* an extra In atom in amorphous silicon oxycarbide with 9% C and no H, Fermi level at mid-gap: PBEsol on r2SCAN geometries (remark: not checked against measurements; the glass is a bond-switching model) equilibrium charge state 1 e
* extra K atom in organosilicate glass (SiCOH) with one methyl group to three Si, Fermi level at mid-gap: DFT-r2SCAN (remark: not checked against measurements; the glass is a bond-switching model) equilibrium charge state 1 e
* an extra Ba atom in amorphous SiO2, Fermi level at mid-gap: DFT-r2SCAN (remark: not checked against measurements; a learned potential made the glass) equilibrium charge state 2 e
* an extra Li atom in amorphous Ga2O3, Fermi level at mid-gap: DD-PBE0 on r2SCAN geometries (remark: not checked against measurements; a learned potential made the glass) equilibrium charge state 1 e
* interstitial Al solute atom in hydrogen-containing amorphous silicon nitride (SiN:H, 20% H), Fermi level at mid-gap: DFT-r2SCAN (remark: not checked against measurements; the glass is a bond-switching model; the guest binds to a flaw of the glass in some cells) equilibrium charge state 1 e
* interstitial Na in amorphous Na<sub>2</sub>Si<sub>2</sub>O<sub>5</sub>, Fermi level at mid-gap: HSE06 on r2SCAN geometries (remark: not checked against measurements; a learned potential made the glass) equilibrium charge state 1 e
* interstitial Na in amorphous Ga<sub>2</sub>O<sub>3</sub>, Fermi level at mid-gap: DD-PBE0 on r2SCAN geometries (remark: not checked against measurements; a learned potential made the glass) equilibrium charge state 1 e
* interstitial Ir in amorphous HfO<sub>2</sub>, Fermi level at mid-gap: PBEsol on r2SCAN geometries (remark: not checked against measurements; a learned potential made the glass) equilibrium charge state 1 e
* an extra Cu atom in amorphous Hf2Si2O5N2, Fermi level at mid-gap: DFT-r2SCAN (remark: not checked against measurements; a learned potential made the glass) equilibrium charge state 1 e
* one Co interstitial in organosilicate glass (SiCOH) with one CH3 per Si, Fermi level at mid-gap: HSE06 on r2SCAN geometries (remark: not checked against measurements; the glass is a bond-switching model; a higher charge may be more stable) equilibrium charge state 1 e
* an extra Al atom in densified amorphous SiO2, Fermi level at mid-gap: PBEsol on r2SCAN geometries (remark: not checked against measurements; the glass is a bond-switching model) equilibrium charge state 1 e
* isolated Ru atom dissolved in a-SiOₓ of composition x = 1.5, Fermi level at mid-gap: DD-PBE0 on r2SCAN geometries (remark: not checked against measurements; the glass is a bond-switching model) equilibrium charge state 0.00 e
* interstitial K in amorphous AlN, Fermi level at mid-gap: r2SCAN+rVV10 on r2SCAN geometries (remark: not checked against measurements; a learned potential made the glass) equilibrium charge state 1 e
* interstitial Ru in amorphous HfSiO<sub>4</sub>, Fermi level at mid-gap: HSE06 on r2SCAN geometries (remark: not checked against measurements; a learned potential made the glass) equilibrium charge state 2 e
* copper interstitial in amorphous hydrogenated silicon, 10 at.% hydrogen, Fermi level at mid-gap: r2SCAN+rVV10 on r2SCAN geometries (remark: not checked against measurements; a learned potential made the glass) equilibrium charge state 1 e
* interstitial Mg in amorphous Zr<sub>2</sub>Al<sub>2</sub>O<sub>7</sub>, Fermi level at mid-gap: HSE06 on r2SCAN geometries (remark: not checked against measurements; a learned potential made the glass) equilibrium charge state 2 e
* an extra Cu atom in hydrogenated amorphous silicon carbide (SiC:H) with 42% H, Fermi level at mid-gap: DFT-r2SCAN (remark: not checked against measurements; the glass is a bond-switching model; no lower charge was tried) equilibrium charge state -1 e
* an extra Ru atom in hydrogenated amorphous silicon carbonitride (SiCN:H) with 21% H, Fermi level at mid-gap: HSE06 on r2SCAN geometries (remark: not checked against measurements; the glass is a bond-switching model; the guest binds to a flaw of the glass in some cells) equilibrium charge state 0.00 e
* an extra Na atom in amorphous Zn2SiO4, Fermi level at mid-gap: PBEsol on r2SCAN geometries (remark: not checked against measurements; a learned potential made the glass) equilibrium charge state 1 e
* extra Al atom in PSG with P:Si = 1:8, Fermi level at mid-gap: r2SCAN+rVV10 on r2SCAN geometries (remark: not checked against measurements; the glass is a bond-switching model) equilibrium charge state 1 e
* one Rb atom dissolved in the fluorosilicate dielectric (SiOF) with 7% F, Fermi level at mid-gap: DD-PBE0 on r2SCAN geometries (remark: not checked against measurements; the glass is a bond-switching model) equilibrium charge state 1 e
* interstitial Ir in a-SiCN:H with 39 at.% H, Fermi level at mid-gap: HSE06 on r2SCAN geometries (remark: not checked against measurements; the glass is a bond-switching model) equilibrium charge state 0.00 e
* interstitial Ru atom in hydrogenated amorphous carbon (a-C:H) containing 36 at.% H, Fermi level at mid-gap: DD-PBE0 on r2SCAN geometries (remark: not checked against measurements; the glass is a bond-switching model) equilibrium charge state 0.00 e
* an extra Na atom in silicon-rich hydrogenated amorphous silicon nitride (SiN:H) with 13% H, Fermi level at mid-gap: PBEsol on r2SCAN geometries (remark: not checked against measurements; the glass is a bond-switching model) equilibrium charge state 1 e
* extra Al atom in organosilicate glass (SiCOH) with one methyl group to three Si, Fermi level at mid-gap: PBEsol on r2SCAN geometries (remark: not checked against measurements; the glass is a bond-switching model) equilibrium charge state 1 e
* an extra Ca atom in hydrogenated amorphous carbon (a-C:H) with 36% H, Fermi level at mid-gap: DD-PBE0 on r2SCAN geometries (remark: not checked against measurements; the glass is a bond-switching model; charge or spin leaves the guest in some cells) equilibrium charge state 1 e
* GaAs [F-43m], C on As's site at the perfect screw dislocation, Burgers vector 1/2⟨110⟩, line along ⟨110⟩, core structure: glide set, reconstructed with a double period, one defect per 16.0 Å of line: HSE06 on r2SCAN geometries (remark: not checked against measurements) thermodynamically stable defect charge state at the core, midgap Fermi level -1 e, equilibrium charge state q in the bulk for E<sub>F</sub> = E<sub>VBM</sub> + E<sub>g</sub>/2 -1 e, Fermi level above the bulk VBM at which the defect at the core changes between charge states +1 and -1 0.38 eV
* an extra Zn atom in amorphous Al2SiO5, Fermi level at mid-gap: r2SCAN+rVV10 on r2SCAN geometries (remark: not checked against measurements; a learned potential made the glass) equilibrium charge state 2 e
* an extra Rb atom in organosilicate glass (SiCOH) with CH2 as a quarter of its bridges, Fermi level at mid-gap: HSE06 on r2SCAN geometries (remark: not checked against measurements; the glass is a bond-switching model) equilibrium charge state 1 e
* interstitial Rb in amorphous InGaZnO<sub>4</sub>, Fermi level at mid-gap: HSE06 on r2SCAN geometries (remark: not checked against measurements; a learned potential made the glass) equilibrium charge state 1 e
* an extra Cu atom in phosphosilicate glass with one P to eight Si, Fermi level at mid-gap: HSE06 on r2SCAN geometries (remark: not checked against measurements; the glass is a bond-switching model) equilibrium charge state 1 e
* lithium interstitial in amorphous hydrogenated silicon, 10 at.% hydrogen, Fermi level at mid-gap: PBEsol on r2SCAN geometries (remark: not checked against measurements; a learned potential made the glass) equilibrium charge state 1 e